At the r2SCAN+rVV10 level, a surface Al atom (bonded to 5 O, and to N of the adsorbate; 2.0 Å below the adsorbate-free surface's top heavy atom) beside intact adsorbed aniline on am-Al<sub>2</sub>O<sub>3</sub> with a surface OH concentration of 7.2 per nm² (adsorbate coverage of 0.90 per nm²) (remark: one small patch, and a learned potential made the glass; the surface is metastable, as it has a lower form) shows an Al-O bond length (min) of 1.82 Å, a maximum Al–O bond length of 2.08 Å and a r(Al_surf–N_ads) of 2.11 Å.